First-principles data

| Compound | Space group | System | Theory | Remark | Result |
|---|---|---|---|---|---|
| a-In-Zn-O (cation ratio In:Zn = 1:2) | - | O atom (of a hydroxyl; neighbours Zn at 1.88 Å (which has 4 O), In at 2.13 Å (5 O); H at 1.016 Å; 1.02 Å from the defect) at interstitial H (charge +1; as a hydroxyl; nearest metals Zn at 2.3 Å, In at 2.7 Å, Zn at 2.8 Å, In at 2.9 Å and Zn at 3.0 Å), broadening of 1 eV, energy axis shifted so the ZnO peak matches experiment | LAK with a full core hole on r2SCAN geometries | not checked against measurements; a learned potential made the glass; includes a lasting rearrangement of the glass | O K-edge absorption cross section at the 1st of 3 peaks 0.76 Mb; maximum cross-section σ_max of O K-edge absorption peak 2 of 3 1.15 Mb; O K-edge XANES intensity at the top of peak 3 of 3 (as a cross section) 0.54 Mb |
| hydroxylated hexagonal La2O3(0001) (10.0 OH/nm²) | - | O atom (in C4H13HfN2O; bonded to H and Hf; accepting an H bond from O) of the adsorbed product of the step O-Hf(NMe2)3* + H2O → O-Hf(NMe2)2(OH)* + HNMe2 (earlier: Hf(NMe2)4 binds at O-H and loses NMe2 as HNMe2), adsorption density 0.83 nm⁻² | HSE06 ΔSCF on r2SCAN+rVV10 geometries | its lab check passed, but had no case like this; one of several forms of this termination; the surface is metastable, as it has a lower form; the substrate's O line converged slowly; the product may have lower forms; a little less sure, as it converged slowly | XPS chemical shift of O 1s from the substrate component 2.31 eV |
| P in place of Ru at the RuAl(110) / 3C-SiC(111) (Si-terminated) coincidence interface | - | area per solute 1.64 nm², supercell with 13:20 surface cells, rotation angle 16.1°, in-plane strains in SiC of 0.8% and -1.3% | RPBE | not checked against measurements; an idealized interface, with no sites tried inside the SiC | E_seg,min (from a substitutional site in bulk RuAl, negative if bound) -0.85 eV |
| zinc-blende ZnS | F-43m | P on S's site, net spin 1 μB at charge +2 and 0 μB at charge +1 | HISS | one charge is never the lowest (negative U); such values missed their lab check | photoluminescence linewidth at 0 K for recombination of a conduction-band electron with the defect in charge state +2 0.28 eV |
| rutile TiO2 | P42/mnm | Os_Ti defect, charge +2, spin 1, about C2h symmetry, nucleus: Ti with 6 O at 1.84 to 2.09 Å, 3.05 Å from the atom with the most spin, mean of 2 alike | HSE06 hybrid DFT | not checked against measurements | ⁴⁷Ti quadrupolar coupling constant -15.2 MHz; η_EFG 0.62 |
| germanium dangling bond back-bonded to three germanium atoms near the interface of GeO2 with Ge(111) | - | 0.9 Å into the Ge from interface 2, total charge 0, reaction: Ge• + H2 → Ge-H + H | HISS | one path at one site in one model; the released atom ends up bonded, not free; not checked against measurements | E_TS − E_IS 1.39 eV; reverse barrier 0.77 eV; energy of reaction (final minus initial state) 0.62 eV |
| amorphous In-Ga-Zn oxide (In:Ga:Zn = 3:2:1) | - | Zn atom (bonded to 5 O; 3.83 Å from the defect) at an O vacancy holding two H (charge 0; as two H on metals; the missing O was bonded to 2 In, 1 Ga and 1 Zn; nearest metals Zn at 1.7 Å, Ga at 2.0 Å, In at 2.8 Å, In at 2.8 Å and In at 3.2 Å) | r2SCAN meta-GGA | not checked against measurements; a learned potential made the glass; includes a lasting rearrangement of the glass; with the core hole its sign may differ | initial-state zinc 1s core-electron binding energy minus its mean value in the film without defects -0.49 eV; initial-state ΔBE(Zn 1s) vs. the same atom without the defect -0.15 eV |
| interstitial Hf in amorphous Ta40W35Si25 | - | initially placed in the largest voids and relaxed, averaged over sites | PBEsol on r2SCAN geometries | the same calculation in r2SCAN missed its lab check; a learned potential made the glass; some hops don't start from their lowest state; single hops understate the barrier to diffusion | lowest single-hop migration barrier 1.61 eV; E_sol(TS) of the lowest-barrier hop, ref. bulk Hf 3.15 eV |
| Ag monomer on bare TaC(100) | - | - | transition-state theory on rev-vdW-DF2 with r2SCAN+rVV10's prefactor | the same calculation in r2SCAN+rVV10 missed its lab check on barriers; only a scale, as the barrier is under 3 kT | hopping rate per path in the easiest direction at 25 °C 3.4e+10 s⁻¹; hopping rate per path in the easiest direction at 100 °C 6.2e+10 s⁻¹; hopping rate per path in the easiest direction at 250 °C 1.2e+11 s⁻¹; hopping rate per path in the easiest direction at 400 °C 1.7e+11 s⁻¹ |
| (100) surface of β-ZrF4 with one ZrF4 unit added | - | ligand transfer F* + HBr → Br* + HF, which hands Br to the added Zr atom (originally bonded to 6 F), 1.54 nm² surface cell | ωB97M-V//r2SCAN+rVV10 | r2SCAN+rVV10 missed its lab check on barriers | forward activation barrier starting from the adsorbed reactant 0.43 eV; ΔE_TS (relative to the separated reactants) 0.02 eV; reverse barrier from the adsorbed products 0.27 eV |
| the aqueous oxidation of the Si-Si bond of SiF3-SiH(SiH3)2 (a cluster model of silicon) by peracetic acid | - | 3 further explicit waters, etchant at 1 mol/L, multistep oxidation | ωB97M-V/SMD//B3LYP-D4 | this method missed its lab check | electronic energy of the reactant complex relative to the isolated reactants -32.9 kJ/mol; electronic energy of TS1 (Si–O bond formation and H transfer) relative to the separated reactants -24.9 kJ/mol; electronic energy change on forming the intermediate adduct from the isolated reactants -39.7 kJ/mol; electronic energy of the second transition state relative to the separated reactants (2 Si-O bonds form, Si-Si breaks and O-O breaks) -11.6 kJ/mol; electronic energy of the post-reaction complex with respect to the separated reactants -575.0 kJ/mol |
| rutile GeO2 | P42/mnm | (As_Ge + As_Ge) complex, charge +1, spin 1/2, about C2v symmetry, nucleus: Ge with 6 O at 1.86 to 1.91 Å, 3.44 Å from the atom with the most spin, mean of 2 alike | r2SCAN on HSE06 geometries | this charge is never the stable one; the isotropic part lacks core polarization | isotropic ⁷³Ge hyperfine constant -21.8 MHz; ⁷³Ge dipolar hyperfine constant T (A∥ = a_iso + 2T) -0.27 MHz |
| ScAl | Pm-3m | vacancy-mediated osmium diffusion, from substitutional Os on the Sc sublattice plus an Sc vacancy, the most stable pair having Os on an Al site | optB86b-vdW on r2SCAN geometries | the same calculation in r2SCAN missed its lab check | Q at fixed vacancy concentration 1.14 eV |
| θ-Al2O3 | C2/m | Si on Al's site next to Si on Al's site, charge +1, spin 1/2, on the Al site with 4 O at a mean 1.77 Å and the Al site with 4 O at a mean 1.77 Å, about Cs symmetry, nucleus: Si with 4 O at 1.67 to 1.73 Å, part of the defect and with the most spin, mean of 2 alike | r2SCAN on HSE06 geometries | this charge is never the stable one | spin-up minus spin-down electron count in the atom's Voronoi cell 0.266 electrons |
| monoclinic HfO2 | - | W_i defect, net magnetization 1 μB (q = -3), 0 μB (q = -4) | HSE06 hybrid DFT | one charge is never the lowest (negative U); such energies were too low in their lab check | E_abs for electron photoemission to the conduction band from q = -4 (vertical) 1.20 eV |
| β-Ga2O3 (C2/m) with 8.33% Bi occupancy of the Ga sublattice (N_Bi = 3.2×10²¹ cm⁻³) | - | charge-neutral periodic doping, site bonded to 6 oxygen atoms, cell fixed to the undoped r2SCAN lattice, no spin-orbit interaction | HSE06 on r2SCAN geometries | not checked against measurements | ΔE_VBM (doped minus undoped, host cores aligned) -0.036 eV; spectral weight retained by the valence band edge 79 %; Bi character at the top of the valence band 0.4 % |
| one adsorbed Al atom on an Zr(0001) substrate | - | - | DFT (PBEsol) | the same calculation in r2SCAN+rVV10 missed its lab check on barriers | lowest hopping diffusion barrier 0.098 eV |
| initially bare Al(111), then modified (added F: 21.8 per nm²) | - | recoil ejection of F from the surface, kick along the outward normal to the F atom, which has 2 F-Al bonds to the surface and is outermost, 0.83 nm² cell at 0 K, one trajectory after a recoil of 9.782 eV | r2SCAN molecular dynamics | the fragment may still share charge with the slab where its flight was stopped | restoring force on F at 5.53 fs 3.98 eV/Å; restoring force on F at 11.71 fs 3.94 eV/Å; restoring force on F at 17.67 fs 3.14 eV/Å; restoring force on F at 26.07 fs 2.20 eV/Å; restoring force on F at 36.06 fs 1.58 eV/Å; restoring force on F at 45.71 fs 0.81 eV/Å |
| β-Ga2O3, clean (010) surface | - | ordered monolayer of the amine C12H27N (R-NH2 → RNH2*, R = dodecyl), molecules packed at 4.37 per nm², 3 to a cell | rev-vdW-DF2 | this kind of calculation missed its lab check; such changes were mostly too negative; includes a rearrangement of the surface | Φ_coated − Φ_uncoated (step in E_vac at zero band bending) -2.53 eV |
| As segregated to the coincidence interface between Cu(111) and Ru(0001) | - | substituted for Cu at a distance of 3.2 Å from the interface, solute areal density 1/(0.72 nm²), lattice-matched with 13:12 surface cells at a relative rotation of 16.1°, Ru lattice strained -2.7% and -2.7% | r2SCAN meta-GGA | not checked against measurements; an idealized interface, with no sites tried inside the Ru | segregation energy relative to a substitutional site in bulk Cu (negative = favorable segregation) -0.06 eV |
| Au₁ on 3% biaxially strained (tensile) monolayer WS2 | - | - | HSE06+D3(BJ)//r2SCAN+rVV10 | the same calculation in r2SCAN+rVV10 missed its lab check on metal adatoms | E_b of the adatom relative to the free atom (negative = bound) -0.882 eV |
| ZrC | Fm-3m | vacancy-mediated cobalt diffusion, substitutional on the C site, paired with a C vacancy, chemical potentials limited by the elemental phases or spontaneous vacancy formation, competing compounds neglected | PBEsol on r2SCAN geometries | the same calculation in r2SCAN missed its lab check; diffusion in real samples may be far faster | E_a for diffusion, equilibrium c_v, Zr-rich 1.53 eV; E_a for diffusion, equilibrium c_v, C-rich 2.50 eV |
| Ir(100) + 6.8 O/nm² (adsorbed on the bare surface) | - | removal of one surface atom as IrO3(g), 1.18 nm² surface cell | RPBE//r2SCAN+rVV10 | not checked against measurements; an upper bound | removal energy at the easiest site found, with any ligands taken from the surface 4.64 eV |
| reaction Rh(C2H4)2(Cp)* → Rh(C2H4)2* + (Cp)* on Rh(111) precovered with 1.3 (Cp) per nm² | - | surface cell area 1.57 nm² | harmonic transition-state theory on optB88-vdW//rev-vdW-DF2 | the same calculation in rev-vdW-DF2 missed its lab check on clean surfaces' barriers; the path may rise further; any barrier to entering the layer is left out; only an estimate, as no saddle converged; may be too fast, as any rise to the separated fragments isn't counted | common logarithm of the reaction probability per surface collision from the gas phase at 300 °C, layer blocking not included 0.0 |
| pristine wurtzite ZnO(10-10) | - | etch step SOCl2(g) → Cl (on 2 Zn) + SOCl (on 1 O and 1 Zn), with the surface's Zn-O formed, and Zn-O parted (SOCl2 breaking its S-Cl bond), 1.34 nm² surface cell | r2SCAN+rVV10 | not checked against measurements | E_ads of the reactant (negative if bound) -0.84 eV |
| solid Ti(C17H29)(C7H7) (C17H29 has SMILES CC(C)(C)c1cc(C(C)(C)C)[c-](C(C)(C)C)c1, C7H7 has SMILES C1=CC=C[CH-]C=C1) | - | molecular crystal, space group P21/c, 4 formula units per primitive cell, hypothetical packing copied from the Zr analogue | r2SCAN+rVV10//rev-vdW-DF2 | the same calculation in rev-vdW-DF2 missed its lab check on differences between like compounds | electronic sublimation energy (no vibrational corrections) 130.7 kJ/mol; molar enthalpy of sublimation at T = 298 K, taken as the electronic sublimation energy minus 2RT 125.7 kJ/mol |
| reconstructed α-cristobalite SiO2(101) bearing NH2, after adsorption of 2.5 HCl/nm² | - | reaction HCl(g) → HCl(surface, split or whole), 1.63 nm² surface cell | r2SCAN+rVV10 | not checked against measurements; the surface is metastable, as it has a lower form | avg. reaction energy, zero to current coverage -1.01 eV; interval-averaged reaction energy (coverage from 1.2/nm² to the current coverage) -1.09 eV |
| short-circuited TiB2(0001)/Hf0.5Zr0.5O2(001)/TiB2(0001) capacitor with a polar Pca2_1 film and Ti-terminated electrodes | - | 8 cation planes in the ordered alloy film, lattice mismatch taken up by straining the AlB2-type TiB2, sharp-interface monodomain model, polarization relative to the cubic fluorite parent | LDA on r2SCAN+rVV10 geometries | the same calculation in r2SCAN+rVV10 missed its lab check; a band edge is near the Fermi level in r2SCAN+rVV10, so carriers may spill into the film; electrons in the film probably pin an interface's barrier; includes any change in the interface's bonding | change in electron Schottky barrier height on polarization reversal (P away from minus toward the electrode) 0.53 eV |
| uncovered (110) face of molybdenum | - | band of the torsion of CH3 bonded to three Mo (one mode per cell) at the reacting site after the step OMe* → O* + CH3* (earlier: OMe is adsorbed alone), cell area 1.1 nm² | DFT (PBEsol) | such values missed their lab check in r2SCAN+rVV10; the product may have lower forms | harmonic frequency 432 1/cm |
| clean (100) surface of TiN | - | one impact of a neutral 25 eV Cl atom, θ = 0°, aim point 0.1 Å from the topmost Ti, impact parameter 0.10 Å to an Ti at depth 0.2 Å and 0.10 Å to an N at depth 2.2 Å, T = 0 K, depth positive below the host's top atom, negative above | r2SCAN molecular dynamics | one trajectory, not a mean | kinetic energy of the substrate at t = 44.7 fs 8.92 eV; kinetic energy of the substrate at t = 86 fs 12.87 eV; kinetic energy of the substrate at t = 209.4 fs 6.72 eV |
| SiC | F-43m | interstitial Li at the Si core of the 90° Shockley partial, Burgers vector 1/6⟨112⟩, line along ⟨110⟩, glide plane (111), core structure: glide set, with the double-period reconstruction, one defect per 12.3 Å of line | r2SCAN meta-GGA | - | d_min(Li–X) in bulk, X = any neighboring atom, charge state +1 1.89 angstrom; q_Löwdin(Li), bulk, defect charge +1 0.78 e |
| short-circuited W(110)/Hf0.5Zr0.5O2(001)/W(110) capacitor with a polar Pca2_1 film | - | 8 cation planes thick, ordered alloy, bcc W strained to the oxide's in-plane lattice, abrupt single-domain model, P relative to fluorite (cubic), polarization up, one extra O atom between cation planes 1 and 2 from the bottom, 79 Å² per O, neutral, plane index counted from the interface the polarization points away from | r2SCAN+rVV10 | not checked against measurements | out-of-plane polar cation–anion displacement in cation layer 2 0.30 angstrom; out-of-plane polar cation–anion displacement in cation layer 3 0.25 angstrom; out-of-plane polar cation–anion displacement in cation layer 4 0.26 angstrom; out-of-plane polar cation–anion displacement in cation layer 5 0.27 angstrom; out-of-plane polar cation–anion displacement in cation layer 6 0.27 angstrom; out-of-plane polar cation–anion displacement in cation layer 7 0.27 angstrom |